Calculations on 2H-phase MoSe2 (P63/mmc) with 4.17% Sn-for-Mo substitution (dopant concentration 6.7×10²⁰ cm⁻³) (bulk layered crystal, periodic array of neutral dopants, at the undoped r2SCAN+rVV10 lattice, no spin-orbit coupling) with r2SCAN on r2SCAN+rVV10 geometries (remark: not checked against measurements; one dopant per cell can't show mixed charge states) yield a number of free carriers per dopant in the host's bands of 0.00. With TASK on r2SCAN geometries, we obtain for Si (Fd-3m) with Ti on 3.12% of the Si sites (1.5×10²¹ cm⁻³) (periodic array of neutral dopants, at the undoped r2SCAN lattice, no spin-orbit coupling) (remark: not checked against measurements) a number of free carriers per dopant in the host's bands of 0.00. Calculations on P63mc 4H-SiC with 6.25% V occupancy of the Si sublattice (3.0×10²¹ cm⁻³) (periodic array of neutral dopants, site beside 4 C (quasi-cubic), at the undoped r2SCAN lattice, no spin-orbit coupling) with r²SCAN (remark: not checked against measurements; one dopant per cell can't show mixed charge states) yield a number of free carriers per dopant in the host's bands of 0.00. With TASK on r2SCAN geometries, we obtain for heavily doped GaAs (F-43m) with 1.56% substitution of Ga by Hf ([Hf] = 3.4×10²⁰ cm⁻³) (periodic array of neutral dopants, at the undoped r2SCAN lattice, no spin-orbit coupling) (remark: not checked against measurements; one dopant per cell can't show mixed charge states) a number of free carriers per dopant in the host's bands of 0.00. Calculations on 4H-SiC (P63mc) with Mn on 2.78% of the Si sites (1.3×10²¹ cm⁻³) (periodic array of neutral dopants, site beside 4 C (quasi-cubic), at the undoped r2SCAN lattice, site symmetry 3m, no spin-orbit coupling) with r²SCAN (remark: not checked against measurements; another form is close in energy, and other methods may prefer it; one dopant per cell can't show mixed charge states) yield a number of free carriers per dopant in the host's bands of 0.00. Calculations on 2H-phase MoS2 (P63/mmc) with 2.08% Cl-for-S substitution (dopant concentration 7.7×10²⁰ cm⁻³) (bulk layered crystal, periodic array of neutral dopants, at the undoped r2SCAN+rVV10 lattice, site symmetry m, no spin-orbit coupling) with r2SCAN on r2SCAN+rVV10 geometries (remark: not checked against measurements; another form is close in energy, and other methods may prefer it; one dopant per cell can't show mixed charge states) yield a number of free carriers per dopant in the host's bands of 0.00. Calculations on rutile GeO2 (P42/mnm) with Mo on 4.17% of the Ge sites (1.5×10²¹ cm⁻³) (periodic array of neutral dopants, at the undoped r2SCAN lattice, no spin-orbit coupling) with LAK on r2SCAN geometries (remark: not checked against measurements; one dopant per cell can't show mixed charge states) yield a number of free carriers per dopant in the host's bands of 0.00. With r²SCAN, we obtain for thallium-doped 4H-SiC (P6_3mc) containing 1.3×10²¹ cm⁻³ of substitutional Tl_Si (2.78% of that sublattice) (periodic array of neutral dopants, site beside 4 C (hexagonal), at the undoped r2SCAN lattice, site symmetry 3m, no spin-orbit coupling) (remark: not checked against measurements; another form is close in energy, and other methods may prefer it; one dopant per cell can't show mixed charge states) a number of free carriers per dopant in the host's bands of 0.00. With HSE06 on r2SCAN+rVV10 geometries, we obtain for 2H-MoSe2 (P63/mmc) with Si on 2.08% of the Se sites (6.7×10²⁰ cm⁻³) (bulk layered crystal, periodic array of neutral dopants, at the undoped r2SCAN+rVV10 lattice, no spin-orbit coupling) (remark: not checked against measurements; one dopant per cell can't show mixed charge states) a number of free carriers per dopant in the host's bands of 0.00. With HSE06 on r2SCAN geometries, we obtain for BN in the cubic F-43m structure with 1.56% of the B atoms replaced by Cd (1.3×10²¹ cm⁻³) (periodic array of neutral dopants, at the undoped r2SCAN lattice, no spin-orbit coupling) (remark: not checked against measurements; one dopant per cell can't show mixed charge states) a number of free carriers per dopant in the host's bands of 0.00. Calculations on magnesium-doped 4H-SiC (P6_3mc) containing 1.3×10²¹ cm⁻³ of substitutional Mg_Si (2.78% of that sublattice) (periodic array of neutral dopants, site beside 4 C (quasi-cubic), at the undoped r2SCAN lattice, site symmetry 3m, no spin-orbit coupling) with r²SCAN (remark: not checked against measurements; another form is close in energy, and other methods may prefer it; one dopant per cell can't show mixed charge states) yield a number of free carriers per dopant in the host's bands of 0.00. With HSE06 on r2SCAN geometries, we obtain for ZnO (space group P63mc) doped with 1.2×10²¹ cm⁻³ Mn (2.78% of the Zn sublattice) (periodic array of neutral dopants, at the undoped r2SCAN lattice, no spin-orbit coupling) (remark: not checked against measurements; one dopant per cell can't show mixed charge states) a number of free carriers per dopant in the host's bands of 0.00. With TASK on r2SCAN geometries, we obtain for the R3m phase of InGaZnO4 with antimony impurities occupying 4% of the indium lattice sites (4.9×10²⁰ per cm³) (crystal with Ga and Zn in separate layers, periodic array of neutral dopants, at the undoped r2SCAN lattice, no spin-orbit coupling) (remark: not checked against measurements; one dopant per cell can't show mixed charge states) a number of free carriers per dopant in the host's bands of 0.00. Calculations on rutile GeO2 (P42/mnm) with Ti at 2.08% of the Ge positions and a dopant density of 7.5 × 10²⁰ /cm³ (periodic array of neutral dopants, at the undoped r2SCAN lattice, no spin-orbit coupling) with LAK on r2SCAN geometries (remark: not checked against measurements) yield a number of free carriers per dopant in the host's bands of 0.00. With r²SCAN, we obtain for titanium-doped 4H-SiC (P6_3mc) containing 1.3×10²¹ cm⁻³ of substitutional Ti_C (2.78% of that sublattice) (periodic array of neutral dopants, site beside 4 Si (quasi-cubic), at the undoped r2SCAN lattice, site symmetry m, no spin-orbit coupling) (remark: not checked against measurements) a number of free carriers per dopant in the host's bands of 0.00. Calculations on 4H-SiC (P63mc) with V on 1.56% of the Si sites (7.6×10²⁰ cm⁻³) (periodic array of neutral dopants, site beside 4 C (quasi-cubic), at the undoped r2SCAN lattice, site symmetry m, no spin-orbit coupling) with TASK on r2SCAN geometries (remark: not checked against measurements; another form is close in energy, and other methods may prefer it; one dopant per cell can't show mixed charge states) yield a number of free carriers per dopant in the host's bands of 0.00. With TASK on r2SCAN geometries, we obtain for Zn2SnO4 (P4122) with Mo replacing 12.5% of the Sn atoms, i.e. 1.5×10²¹ Mo atoms per cm³ (periodic array of neutral dopants, at the undoped r2SCAN lattice, no spin-orbit coupling) (remark: not checked against measurements; one dopant per cell can't show mixed charge states) a number of free carriers per dopant in the host's bands of 0.00. With HSE06 on r2SCAN geometries, we obtain for heavily doped AlSb (F-43m) with 3.12% substitution of Al by Ge ([Ge] = 5.4×10²⁰ cm⁻³) (periodic array of neutral dopants, at the undoped r2SCAN+rVV10 lattice, no spin-orbit coupling) (remark: not checked against measurements; one dopant per cell can't show mixed charge states) a number of free carriers per dopant in the host's bands of 0.00. Calculations on SiC (polytype 4H, P63mc) with 7.6×10²⁰ cm⁻³ of Be impurities at 1.56% occupancy of the C sublattice (periodic array of neutral dopants, site beside 4 Si (quasi-cubic), at the undoped r2SCAN lattice, site symmetry 3m, no spin-orbit coupling) with r²SCAN (remark: not checked against measurements; another form is close in energy, and other methods may prefer it; one dopant per cell can't show mixed charge states) yield a number of free carriers per dopant in the host's bands of 0.00. Calculations on α-Ga2O3 (R-3c) with Ti on 3.12% of the Ga sites (1.3×10²¹ cm⁻³) (periodic array of neutral dopants, at the undoped r2SCAN lattice, site symmetry 1, no spin-orbit coupling) with LAK on r2SCAN geometries (remark: not checked against measurements; another form is close in energy, and other methods may prefer it; one dopant per cell can't show mixed charge states) yield a number of free carriers per dopant in the host's bands of 0.00. With TASK on r2SCAN geometries, we obtain for the P-4m2 phase of Si3Ge with nitrogen substituted for 0.521% of its silicon atoms (1.9×10²⁰ dopants per cm³) (ordered alloy, periodic array of neutral dopants, site beside 4 Si, at the undoped r2SCAN lattice, site symmetry m, no spin-orbit coupling) (remark: not checked against measurements; one dopant per cell can't show mixed charge states) a number of free carriers per dopant in the host's bands of 0.00. With r²SCAN, we obtain for the F-43m phase of InP with Sb-for-P substitution at 6.25% of the P positions (doping level 1.2×10²¹ cm⁻³) (periodic array of neutral dopants, at the undoped r2SCAN+rVV10 lattice, no spin-orbit coupling) (remark: not checked against measurements) a number of free carriers per dopant in the host's bands of 0.00. Calculations on β-Ga2O3 (C2/m) with 4.17% P occupancy of the Ga sublattice (N_P = 1.6×10²¹ cm⁻³) (periodic array of neutral dopants, site beside 4 O, at the undoped r2SCAN lattice, site symmetry m, no spin-orbit coupling) with LAK on r2SCAN geometries (remark: not checked against measurements; another form is close in energy, and other methods may prefer it; one dopant per cell can't show mixed charge states) yield a number of free carriers per dopant in the host's bands of 0.00. With TASK on r2SCAN geometries, we obtain for β-Ga2O3 (C2/m) with Bi on 4.17% of the Ga sites (1.6×10²¹ cm⁻³) (periodic array of neutral dopants, site beside 6 O, at the undoped r2SCAN lattice, site symmetry m, no spin-orbit coupling) (remark: not checked against measurements; one dopant per cell can't show mixed charge states) a number of free carriers per dopant in the host's bands of 0.00. Calculations on Zr_Ti-doped TiO2 anatase (I41/amd) at 1.56% Ti-site occupancy (4.6×10^20 cm^-3) (periodic array of neutral dopants, at the undoped r2SCAN lattice, no spin-orbit coupling) with TASK on r2SCAN geometries (remark: not checked against measurements) yield a number of free carriers per dopant in the host's bands of 0.00. Calculations on diamond (Fd-3m) with Te on 3.12% of the C sites (5.5×10²¹ cm⁻³) (periodic array of neutral dopants, at the undoped r2SCAN lattice, site symmetry 3m, no spin-orbit coupling) with HSE06 on r2SCAN geometries (remark: not checked against measurements; another form is close in energy, and other methods may prefer it; one dopant per cell can't show mixed charge states) yield a number of free carriers per dopant in the host's bands of 0.00. With r²SCAN, we obtain for GaN (P63mc) with Sc on 2.78% of the Ga sites (1.2×10²¹ cm⁻³) (periodic array of neutral dopants, at the undoped r2SCAN lattice, no spin-orbit coupling) (remark: not checked against measurements) a number of free carriers per dopant in the host's bands of 0.00. Calculations on 2H-MoSe2 (P63/mmc) with W on 4.17% of the Mo sites (6.7×10²⁰ cm⁻³) (bulk layered crystal, periodic array of neutral dopants, at the undoped r2SCAN+rVV10 lattice, no spin-orbit coupling) with TASK on r2SCAN+rVV10 geometries (remark: not checked against measurements) yield a number of free carriers per dopant in the host's bands of 0.00. Calculations on MgZnO2 (Pmc21) with 12.5% of the Mg sites occupied by Sn (2.6×10²¹ cm⁻³) (ordered alloy, periodic array of neutral dopants, at the undoped r2SCAN lattice, no spin-orbit coupling) with LAK on r2SCAN geometries (remark: not checked against measurements; the host is distorted throughout the cell; one dopant per cell can't show mixed charge states) yield a number of free carriers per dopant in the host's bands of 0.00. With LAK on r2SCAN+rVV10 geometries, we obtain for 2H-phase MoTe2 (P63/mmc) with 1% N-for-Te substitution (dopant concentration 2.6×10²⁰ cm⁻³) (bulk layered crystal, periodic array of neutral dopants, at the undoped r2SCAN+rVV10 lattice, no spin-orbit coupling) (remark: not checked against measurements; one dopant per cell can't show mixed charge states) a number of free carriers per dopant in the host's bands of 0.00.